Calculated properties

At the r2SCAN+SOC level, CoPt$_{3}$ in Pm$\bar{3}$m (remark: doubtful: the run may have ended in a false, metastable or unconverged electronic or spin state) shows a density of states within about 0.2 eV of the Fermi energy of 1.401 states/eV per atom and a maximum spin magnetic moment on a single atom of 2.216 Bohr magnetons. Experiment gives it an ordered moment of 1.64 μB (Cu3Au type, for Co, atomically ordered).

According to HSE06 hybrid DFT, Mg$_{2}$Zn$_{5}$Se$_{2}$Te$_{5}$ in R3m has a calculated bandgap of 1.53 eV.

At the optB88-vdW level, PdAl$_{2}$ in Fm$\bar{3}$m (-0.5% (110) biaxial strain) shows a calculated bandgap of 0.00 eV.

According to DFT (PBEsol), VAu$_{2}$ in Immm (remark: not the ground state) has a Poisson's ratio from the Hill-averaged bulk and shear moduli of 0.370, a longitudinal sound speed in the polycrystalline material of 3.909 km s⁻¹, a speed of sound (shear waves, polycrystal) of 1.777 km s⁻¹ and a θ$_{D}$ from elastic constants of 237.2 K.

At the DFT (PBEsol) level, Ni$_{3}$In in Pm$\bar{3}$m (AFM, alternating (111) planes) shows a net magnetic moment μ of 0.00 μB/atom.

At the r2SCAN+rVV10 level, MnPt3Se8 in C2/m shows a formation enthalpy of -0.49 eV atom⁻¹.

According to rev-vdW-DF2, WAl$_{8}$ in I4/mmm (under biaxial strain of +2% in the (001) plane, other dimensions fixed) has a density of states within about 0.2 eV of the Fermi energy of 0.494 states/eV per atom.

At the DFT (PBEsol) level, HgCr$_{2}$O$_{4}$ in I4$_{1}$/amd shows a calculated E$_{g}$ (direct) of 0.575 eV.